DFT results

Formula & Space group & Theory & max. atomic spin moment m$_s$ [Bohr magnetons] \\
\hline
K2H2FeOF5 & C2/c & DFT-PBEsol & 4.013 \\